First-principles data

Q: What does a dielectric-dependent hybrid with spin–orbit coupling give for the PbTiO3/CaSnxGe1−xO3 (x = 0.5) interface, strained to NdGaO3 (001) (remark: this method failed a lab check: barrier for electrons)?
A: The E_c(CaSn0.5Ge0.5O3) - E_c(PbTiO3) is 0.597 eV.

Task: estimate the a dielectric-dependent hybrid with spin–orbit coupling result for PbTiO3/CaSnO3 on LaAl0.5Ga0.5O3(001) (remark: this method failed a lab check: barrier for electrons).
Answer: E_c(CaSnO3) - E_c(PbTiO3) 1.06 eV

Q: What does HSE06 with spin–orbit coupling give for the ZnxCd1−xTe (x = 0.5625)/ZnxMg1−xTe (x = 0.0625) interface, strained to Zn0.1875Cd0.8125Te (001)?
A: The E_c(Zn0.0625Mg0.9375Te) - E_c(Zn0.5625Cd0.4375Te) is 0.699 eV, the E_v(Zn0.5625Cd0.4375Te) - E_v(Zn0.0625Mg0.9375Te) is 0.758 eV, the theoretical band gap of Zn0.5625Cd0.4375Te is 1.43 eV and the theoretical band gap of Zn0.0625Mg0.9375Te is 2.88 eV.

Q: What does HSE06 with spin–orbit coupling give for the AlxGa1−xAs (x = 0.125)/AlAs1−xPx (x = 0.625) interface, strained to GaAs (001)?
A: The E_c(AlAs0.375P0.625) - E_c(Al0.125Ga0.875As) is -0.253 eV, the E_v(Al0.125Ga0.875As) - E_v(AlAs0.375P0.625) is 0.709 eV, the theoretical band gap of Al0.125Ga0.875As is 1.44 eV and the theoretical band gap of AlAs0.375P0.625 is 1.90 eV.

Q: What does HSE06 with spin–orbit coupling give for the InxGa1−xAs (x = 0.9375)/InxAl1−xP (x = 0.75) interface, strained to AlAs0.375Sb0.625 (001)?
A: The E_c(In0.75Al0.25P) - E_c(In0.9375Ga0.0625As) is 0.785 eV, the E_v(In0.9375Ga0.0625As) - E_v(In0.75Al0.25P) is 0.443 eV, the theoretical band gap of In0.9375Ga0.0625As is 0.334 eV and the theoretical band gap of In0.75Al0.25P is 1.56 eV.

Q: What does HSE06 with spin–orbit coupling give for the In0.25Ga0.75As0.75Sb0.25/AlAs1−xSbx (x = 0.6875) interface, strained to InP (001)?
A: The E_c(AlAs0.3125Sb0.6875) - E_c(In0.25Ga0.75As0.75Sb0.25) is 0.673 eV, the E_v(In0.25Ga0.75As0.75Sb0.25) - E_v(AlAs0.3125Sb0.6875) is 0.117 eV, the theoretical band gap of In0.25Ga0.75As0.75Sb0.25 is 0.534 eV and the theoretical band gap of AlAs0.3125Sb0.6875 is 1.32 eV.

Task: estimate the HSE06 with spin–orbit coupling result for the InAs/In0.375Al0.625As0.4375Sb0.5625 interface, strained to InP (001).
Answer: E_c(In0.375Al0.625As0.4375Sb0.5625) - E_c(InAs) 1.13 eV, E_v(InAs) - E_v(In0.375Al0.625As0.4375Sb0.5625) -0.199 eV, theoretical band gap of InAs 0.319 eV and theoretical band gap of In0.375Al0.625As0.4375Sb0.5625 1.24 eV

Q: What does HSE06 with spin–orbit coupling give for the In0.5625Al0.0625Ga0.375As/In0.25Ga0.75As0.75Sb0.25 interface, strained to InP (001)?
A: The E_c(In0.25Ga0.75As0.75Sb0.25) - E_c(In0.5625Al0.0625Ga0.375As) is 0.138 eV, the E_v(In0.5625Al0.0625Ga0.375As) - E_v(In0.25Ga0.75As0.75Sb0.25) is -0.295 eV, the theoretical band gap of In0.5625Al0.0625Ga0.375As is 0.691 eV and the theoretical band gap of In0.25Ga0.75As0.75Sb0.25 is 0.534 eV.

Task: estimate the HSE06 with spin–orbit coupling result for the Ge/Si1−xGex (x = 0.0625) interface, strained to Si0.3125Ge0.6875 (001).
Answer: E_c(Si0.9375Ge0.0625) - E_c(Ge) -0.674 eV, E_v(Ge) - E_v(Si0.9375Ge0.0625) 0.653 eV, theoretical band gap of Ge 0.699 eV and theoretical band gap of Si0.9375Ge0.0625 0.679 eV

Q: What does HSE06 with spin–orbit coupling give for the GaAs1−xSbx (x = 0.6875)/InAs interface, strained to In0.875Al0.125As (001)?
A: The E_c(InAs) - E_c(GaAs0.3125Sb0.6875) is -0.609 eV, the E_v(GaAs0.3125Sb0.6875) - E_v(InAs) is 0.450 eV, the theoretical band gap of GaAs0.3125Sb0.6875 is 0.467 eV and the theoretical band gap of InAs is 0.308 eV.

Task: estimate the HSE06 with spin–orbit coupling result for the AlxGa1−xN (x = 0.625)/AlN interface, strained to Al0.3125Ga0.6875N (10−10).
Answer: E_c(AlN) - E_c(Al0.625Ga0.375N) 0.523 eV, theoretical band gap of Al0.625Ga0.375N 4.51 eV and theoretical band gap of AlN 5.32 eV

Task: estimate the HSE06 with spin–orbit coupling result for the InxGa1−xN (x = 0.125)/AlxGa1−xN (x = 0.125) interface, strained to GaN (10−10).
Answer: E_c(Al0.125Ga0.875N) - E_c(In0.125Ga0.875N) 0.421 eV, theoretical band gap of In0.125Ga0.875N 2.77 eV and theoretical band gap of Al0.125Ga0.875N 3.42 eV

Q: What does a dielectric-dependent hybrid with spin–orbit coupling give for the NaSbO3/PbHfxGe1−xO3 (x = 0.25) interface, strained to NdGaO3 (001) (remark: this method failed a lab check: barrier for electrons)?
A: The E_c(PbHf0.25Ge0.75O3) - E_c(NaSbO3) is 1.21 eV.

Q: What does HSE06 with spin–orbit coupling give for Si0.875Ge0.125/Si0.25Ge0.75 on Si0.75Ge0.25(001)?
A: The E_c(Si0.25Ge0.75) - E_c(Si0.875Ge0.125) is 0.328 eV, the E_v(Si0.875Ge0.125) - E_v(Si0.25Ge0.75) is -0.597 eV, the theoretical band gap of Si0.875Ge0.125 is 0.997 eV and the theoretical band gap of Si0.25Ge0.75 is 0.728 eV.